Computed values

* Sc$_{2}$Pt$_{3}$Si$_{2}$ [Pbam, #55]: DFT (r2SCAN) calculated E$_{gap}$ 0.00 eV